DFT results

Crystal & Symmetry & Case & Method & Result \\
\hline
Al2 Ga1 O6 V1 & R3 & calculated at 300 K & r2SCAN+U & frequency below which heat is carried in 100 nm grains (50%) 129 cm-1; frequency below which heat is carried in 100 nm grains (90%) 353 cm-1 \\
As1 Sr2 & I4/mmm & - & r2SCAN+rVV10 & mean on site force constant (Sr) 56 N/m; mean on site force constant (As) 57 N/m \\
Bi1 O1 Sb1 Sr4 & I4mm & calculated at 300 K & r2SCAN+rVV10 & lattice thermal conductivity within one 100 nm grain (a) 1.8 W/(m K); lattice thermal conductivity within one 100 nm grain (b) 1.8 W/(m K); lattice thermal conductivity within one 100 nm grain (c) 0.75 W/(m K) \\
F6 Li2 Sn1 & P4$_2$/mnm & - & DFT-r2SCAN & rms displacement at 298 K (Li, c) 0.114 Å; rms displacement at 298 K (Li, perpendicular to c) 0.132 Å; rms displacement at 298 K (Sn, c) 0.078 Å; rms displacement at 298 K (Sn, perpendicular to c) 0.083 Å; rms displacement at 298 K (F, c) 0.104 Å; rms displacement at 298 K (F, perpendicular to c) 0.117 Å \\
Co4 O8 Zn1 & C2/m & calculated at 600 K & r2SCAN+U & lattice thermal conductivity (a) 6.7 W/(m K); lattice thermal conductivity (b) 7.3 W/(m K); lattice thermal conductivity (c) 3.0 W/(m K) \\
Cs4Mg3H10 & Cmce & - & DFT-r2SCAN & strongest infrared line 704 cm-1; strongest infrared line's intensity 4683 km/mol; total infrared intensity 28764 km/mol; highest polar longitudinal frequency 1265 cm-1 \\
ordered Cd$_{0.75}$Zn$_{0.25}$S & P$\bar{4}$3m & calculated at 300 K & DFT-r2SCAN & lattice thermal conductivity 11 W/(m K); isotopically pure lattice thermal conductivity 11 W/(m K); lattice thermal conductivity in 100 nm grains 4.8 W/(m K); lattice thermal diffusivity 6.6 mm²/s; isochoric heat capacity 1.61 MJ/(m³ K); heat capacity weighted anharmonic linewidth percent of frequency 0.79 \\
Ga1 O6 Tb3 & Cmc2$_1$ & calculated at 600 K & DFT-r2SCAN & frequency below which heat is carried (50%) 53 cm-1; frequency below which heat is carried (90%) 149 cm-1 \\